Calculated properties

Formula	Symmetry	System	Functional	Remark	Result
zinc-blende indium monophosphide	F4̄3m	P-on-In antisite defect adjacent to a P-on-In antisite defect (PIn–PIn), charge +2, Cs symmetry, local vibrational mode: the 6th highest of 12 found about its light atoms, mostly of atoms other than the defect's P and P, in a phonon gap	r²SCAN	the defect has a further local mode, which wasn't calculated; further local modes may be missing; may depend on the cell's size and k-points	proportion of the vibrational mode's kinetic energy localised on one phosphorus atom 2.23 Å from the defect's phosphorus 0.03
4H-carborundum	-	C interstitial adjacent to O in an interstitial position (Cᵢ–Oᵢ), 4H polytype, charge -1, Cs symmetry, local vibrational mode: the 4th highest of 5 found about its light atoms, mostly of atoms other than the defect's C and O, in a phonon gap	r²SCAN	-	mode kinetic energy fraction on the defect O 0.03; higher of the kinetic energy distribution (KED) fractions for the 2 silicon atoms 1.94 Å from the defect's oxygen 0.03; lower of the kinetic energy distribution (KED) fractions for the 2 silicon atoms 1.94 Å from the defect's oxygen 0.02
wurtzite GaN	P63mc	Al on Ga's site next to interstitial N, charge +2, C1 symmetry, local vibrational mode: the 8th highest of 8, in a phonon gap	r²SCAN	-	mode kinetic energy fraction on the defect Al 0.45; fraction of the mode's kinetic energy on one N atom 1.86 Å from the defect Al atom 0.08; fraction of the mode's kinetic energy on one N atom 1.85 Å from the defect Al atom 0.08; fraction of the mode's kinetic energy on a nearby Ga atom 0.08; angle of the mode eigenvector to the crystallographic c axis at the defect's aluminum atom 84 deg
hexagonal La2O3	P-3m1	Hf on La's site next to N on O's site, charge -2, at a 4-fold site of O, C1 but nearly Cs symmetry, local vibrational mode: the highest of 2, mainly a stretch of Hf-N	r²SCAN	-	mode kinetic energy fraction on the defect N 0.71; fraction of the mode's kinetic energy on a nearby O atom (largest contribution among 3 such atoms) 0.08; fraction of the mode's kinetic energy on one O atom 2.84 Å from the defect N atom 0.07; fraction of the mode's kinetic energy on a nearby O atom (2nd largest contribution among 3 such atoms) 0.07; squared amplitude of the normalized mass-weighted eigenvector on a nearby O atom (3rd largest value among 3 such atoms) 0.04; angle of the mode eigenvector to the crystallographic c axis at the defect's nitrogen atom 85 deg